Calculated properties

Formula & Symmetry & Case & Method & Volume [Å³/atom] \\
\hline
Ca$_{3}$Zn$_{2}$Ga & P-3m1, no. 164 & -0.5% biaxial strain in the (10-10) plane & MACE-MPA-0 (machine-learned potential) & 24.7 \\
Fe$_{5}$Co$_{2}$Pd & R3m, no. 160 & - & r²SCAN & 12.1 \\